First-principles data

- atomic Zn on Rh(111): rev-vdW-DF2 shortest bond from adsorbate Zn to surface Rh 2.53 Å